Calculated properties

## isolated neutral Ni–Rb diatomic system, for the lowest-energy unrestricted determinant found
scalar-relativistic r2SCAN results
net number of unpaired spins at a separation of 0.25 Å: 1
net number of unpaired spins at a separation of 0.3 Å: 1
net number of unpaired spins at a separation of 0.35 Å: 1
net number of unpaired spins at a separation of 0.4 Å: 3
net number of unpaired spins at a separation of 0.45 Å: 3
net number of unpaired spins at a separation of 0.5 Å: 1

## CH<sub>3</sub>CH<sub>2</sub>CH* → CH<sub>3</sub>CH<sub>2</sub>C* + H* on the Si-terminated TaSi<sub>2</sub>(10-12) surface
rev-vdW-DF2 results
remark: not checked against measurements
reaction energy for separately adsorbed reactants and products: -0.24 eV

## α-cristobalite SiO<sub>2</sub>(101) with 4.9 Q3 silanols (single Si-OH) per nm², reaction O-H* + Si2Cl6 → O-Si(SiCl3)Cl2* + HCl (first ligand exchange; SiCl3 = trichlorosilyl), surface supercell of 1.63 nm²
HSE06-D3(BJ)//r2SCAN+rVV10 results
remark: not checked against measurements
E<sub>ads</sub> of the unreacted molecule (negative = bound): -0.68 eV
reaction energy from separated reactants to separated products: -0.70 eV
reaction energy ΔE, separated reactants → adsorbed products (before desorption): -0.86 eV
product desorption energy: 0.16 eV

## a-InGaZnO (In:Ga:Zn = 2:1:1), Ga atom (bonded to 4 O at 1.82 to 1.96 Å), pristine, quenched model 7
HSE06 on r2SCAN geometries results
remark: such values missed their lab check; a learned potential made the glass
gallium-71 quadrupolar coupling C_Q: 21.3 MHz

## gas-phase dissociative electron attachment e⁻ + Nb(NtBu)Cl → NbCl + NtBu⁻
PBE0-D3(BJ)//ωB97X-D3(BJ) results
remark: not checked against measurements
0 K thermochemical limit for the reaction: 5.07 eV

## Al(CH<sub>3</sub>)<sub>2</sub>Cl* dissociation to Al(CH<sub>3</sub>)<sub>2</sub>* + Cl* over Cu-precovered (21.9 nm⁻²), Al-terminated θ-CuAl<sub>2</sub>(001), A = 1.46 nm²
rev-vdW-DF2 results
remark: the layer has a lower arrangement that the search missed; the barrier may be too high, as the path starts above the reactants' lowest state; the surface itself rearranges; counts from the reactant's rearranged layer; the top may be too high, as its layer is in a higher form than the reactant's; the layer is metastable
aluminum-chlorine distance in the activated complex (bond being broken): 2.89 Å
ν‡ (magnitude of the imaginary frequency, fixed slab): 55 cm-1
net atomic Bader charges summed over the adsorbate in the transition state: 0.05 e
ZPE(TS) − ZPE(reactant state): -0.02 eV

## a-InGaZnO (In:Ga:Zn = 1:3:2), Ga atom (neighbours O at 1.89, 1.90 and 1.91 Å; nearest metal Zn at 2.99 Å; 1.64 Å from the defect) with the most spin in its sphere at an O vacancy (charge +1; the missing O was bonded to 1 In, 1 Ga and 2 Zn; nearest metals Ga at 1.6 Å, Zn at 1.9 Å, Zn at 2.3 Å, In at 2.7 Å and Ga at 3.5 Å)
HSE06 on r2SCAN geometries results
remark: not checked against measurements; a learned potential made the glass; this method's Ga and In couplings were 30 to 70% too small in two measured radicals; the isotropic part lacks core polarization; this form is never the stable one in HSE06
⁶⁹Ga isotropic hyperfine coupling constant: 2812 MHz
smallest-magnitude principal value of the ⁶⁹Ga hyperfine tensor: 2732 MHz
⁶⁹Ga hyperfine principal value (intermediate in magnitude): 2736 MHz
principal ⁶⁹Ga hyperfine coupling constant of largest magnitude: 2967 MHz

## gallium(III) arsenide (GaAs) in F-43m, ordered alloy with Zn substituting for 1 of 8 Ga atoms, electrically neutral F-43m cell of Ga<sub>7</sub>ZnAs<sub>8</sub>, shear loading along [11-2] on (111), fully relaxed apart from the imposed shear
r2SCAN results
d(Zn–As) of the most stretched bond at shear strain γ = 38.5%: 2.569 Å
d(Zn–As) of the most stretched bond at shear strain γ = 42%: 2.596 Å
d(Zn–As) of the most stretched bond at shear strain γ = 45.5%: 2.636 Å

## titanium-doped Hf<sub>0.5</sub>Zr<sub>0.5</sub>O<sub>2</sub>, monoclinic P21/c polymorph, 3.12% cation-site doping, stress-free, Zr<sub>16</sub>Hf<sub>15</sub>TiO<sub>64</sub> SQS supercell, one configuration
PBEsol results
mean static dielectric constant at fixed strain: 20.0
smallest eigenvalue of the static ε<sub>r</sub> tensor at zero strain change: 16.2
intermediate principal static κ at fixed strain: 20.8
highest principal static k value at fixed strain: 23.1

## otherwise clean Si(001)-2×1 with one P atom in the nearest top site of the same kind that isn't bonded to the site, reaction H* + H* → H2(g) (recombinative desorption) at neighbouring atoms of two dimers in one row (Si-H and Si-H), surface supercell of 2.36 nm²
HSE06-D3(BJ)//r2SCAN+rVV10 results
remark: r2SCAN+rVV10 missed its lab check on barriers; a bare dimer is flat rather than buckled in some state
barrier height: 2.25 eV
reverse barrier height with respect to the products in their adsorbed state: 0.16 eV

## gas-phase reaction Mo(cyclo[CH2CHCHCHCHCHCH])(CO)2 + SiH3NHSiH3 → MoH(cyclo[CH2CHCHCHCHCHCH])(N(SiH3)2)(CO)2, second reactant: a molecular model of an imide bridge; surface modeled: silicon nitride
transition-state theory with Eckart tunneling on PW6B95-D3(BJ)//ωB97X-D3(BJ) results
remark: not checked against measurements
log10 of the high-pressure-limit rate constant (cm³ molecule⁻¹ s⁻¹) at 100 °C: -16.5
log10 of the high-pressure-limit rate constant (cm³ molecule⁻¹ s⁻¹) at 200 °C: -16.4
log10 of the high-pressure-limit rate constant (cm³ molecule⁻¹ s⁻¹) at 300 °C: -16.3
log10 of the high-pressure-limit rate constant (cm³ molecule⁻¹ s⁻¹) at 400 °C: -16.2

## near-interface V_O, monoclinic HfO<sub>2</sub>(001) on amorphous SiO<sub>2</sub>, 1.5 Å into the monoclinic HfO2 from interface 1, total charge 0, reaction: the O vacancy + H2 → 2 H on its cations
r2SCAN+rVV10 results
remark: one path at one site in one model; the H2 is bound to the site; the start was held apart, and is no minimum; not checked against measurements
ΔE<sub>rxn</sub>: -1.35 eV

## SiGe (space group F-43m) doped with Sb to 1.5×10²¹ cm⁻³ (6.25% substitution of Si), long-range-ordered alloy, regularly spaced neutral dopants, constrained to the pristine r2SCAN cell, no SO coupling
TASK on r2SCAN geometries results
remark: not checked against measurements; the sampled k-points may miss some valleys
Fermi level position with respect to the conduction band edge (E<sub>F</sub> − E<sub>c</sub>): 0.363 eV

## bare C54-TiSi2(001), inhibitor layer of 3-hexyne (bound by hexyne → C6H9* + H*), 1.57 nm² cell, 0.6 molecules per nm²
r2SCAN+rVV10 results
remark: the slab has a lower form
electron work function: 3.57 eV

## hexagonal tungsten carbide (WC) in P-6m2, free-standing wire, 1.21 nm across and running along [2-1-10],, 32 atoms/cell, cell formula W<sub>16</sub>C<sub>16</sub>
PBEsol on rescaled r2SCAN geometries results
remark: functionals differ widely on its moments; its moments gain little, and may vanish with more k-points
maximum atomic magnetic moment: 0.06 μB
min. on-site moment μ<sub>min</sub> (negative if antiparallel to μ<sub>max</sub>): 0.00 μB
sum of local magnetic moments per 32-atom cell: 0.17 μB

## splitting of surface-bound SiO into adsorbed oxygen and silicon atoms on Al/Co-terminated CoAl(110)
rev-vdW-DF2 results
remark: this method missed its lab check
activation barrier relative to the adsorbed reactant: 0.38 eV
energy of the activated complex relative to the reactant in the gas phase: -2.40 eV

## cubic carbon (C) in Fd-3m, Al substitutional (AlC), μ<sub>tot</sub>(q = +1) = 2 μB, μ<sub>tot</sub>(q = 0) = 1 μB
HISS results
remark: the carrier changes its orbital on the way; such barriers missed their lab check, and real ones can be far lower
non-radiative hole-capture barrier by Marcus theory, starting from charge state 0: 0.01 eV

## amorphous In-Ga-Zn oxide (In:Ga:Zn = 1:2:1), O atom (bonded to 2 In, 1 Ga and 1 Zn; 3.56 Å from the defect) at interstitial H (charge -1; as a hydroxyl; nearest metals Ga at 2.3 Å, In at 2.4 Å, Ga at 2.6 Å, Zn at 2.6 Å and In at 2.6 Å)
HSE06 on r2SCAN geometries results
remark: such values missed their lab check; a learned potential made the glass; metals trap two of the electrons, and in HSE06 such forms are almost never as stable as charge +1; includes a lasting rearrangement of the glass
nuclear quadrupole coupling constant C_Q of ¹⁷O: -1.55 MHz

## amorphous In-Zn oxide (In:Zn = 5:1), In atom (bonded to 4 O; 2.54 Å from the defect) at interstitial H (charge -1; as a hydroxyl; nearest metals Zn at 2.1 Å, In at 2.5 Å, In at 2.5 Å, In at 2.6 Å and In at 3.2 Å)
LAK on r2SCAN geometries results
remark: such values missed their lab check, which had only other elements; a learned potential made the glass; it may ionize in a larger cell; metals trap two of the electrons, and in HSE06 such forms are almost never as stable as charge +1
¹¹⁵In quadrupolar coupling constant C_Q: -341 MHz

## the aqueous reaction H2O + Zr(OH)3(OHf(OH)3) → Hf(OH)4 + Zr(OH)4, undissociated molecules at 1 mol/L in pure water, no explicit solvent
ωB97M-V/C-PCM//B3LYP-D4 results
remark: checked against only a few measurements
free-energy change ΔG from reactants to products at 25 °C: -0.4 kJ mol⁻¹

## gas-phase dissociative ionization e⁻ + B(tBu)Cl2 → BCl2 + tBu⁺ + 2 e⁻
ωB97M-V//ωB97X-D3(BJ) results
remark: not checked against measurements
0 K thermochemical limit for the reaction: 10.81 eV

## HfF<sub>4</sub> bulk in C2/c, etch reaction HfF4(s) + H(Me2amd)(g) → HfF3(Me2amd)(g) + HF(g) (Me2amd = N,N'-dimethylacetamidinate)
r2SCAN+rVV10 results
overall reaction energy per atom removed: 2.92 eV

## gas-phase electron–CH<sub>2</sub>FO collision process yielding the CH<sub>2</sub>F⁺ fragment ion, a neutral O atom and 2 free electrons, parent molecule: fluoromethoxy radical
CCSD(T)//ωB97X-D3(BJ) results
remark: not checked against measurements
0 K thermochemical limit for the reaction: 13.27 eV

## pristine TiN(100), reaction Zr(NMe2)4 → C8H23N4Zr* + H* (by C-H scission, with the H going to the surface's N; Zr(NMe2)4 = tetrakis(dimethylamido)zirconium), lateral cell area 1.16 nm², under 10 Pa of gas
transition-state theory on r2SCAN+rVV10 results
remark: this method missed its lab check on sticking probabilities; with estimated vibrations
lg(A/s⁻¹) for the forward reaction of the adsorbed reactant, T = 250 °C: 12.3
log10 of the rate constant from the adsorbed state in s⁻¹ at 250 °C: 0.9